Computed values

formula, case, functional, remark, result
"β-Si3N4(0001) with 6.0 OH and 6.0 NH per nm², after replacing 2.0 OH per nm² by Br", "reaction OH(surface) + HBr(g) → Br(surface) + H2O(g), 1.50 nm² cell", rev-vdW-DF2//r2SCAN+rVV10, not checked against measurements; the starting surface has a lower form, "integral reaction energy at this coverage, averaged from zero coverage 0.30 eV; ΔE_r averaged over the coverage interval starting at 0.7 nm⁻² and ending at this coverage 0.27 eV"
"initially bare Rh(111), after adsorbing 24.1 H per nm²", "reaction 1/2 H2(g) → H(surface), 0.75 nm² cell", RPBE//r2SCAN+rVV10, "r2SCAN+rVV10 missed its lab check; a rebuilt layer, which a real surface needn't reach; r2SCAN+rVV10's magnetism here may be an artefact", "integral reaction energy at this coverage, averaged from zero coverage -0.11 eV; ΔE_r averaged over the coverage interval starting at 16.1 nm⁻² and ending at this coverage 0.29 eV"